DFT results

BiNa2Cs (Pmmn, no. 59), under uniaxial strain of -1% in the [010] direction
functional: HSE06
remark: without LO-TO splitting
maximum zone-center phonon frequency (no LO-TO splitting): 182 cm-1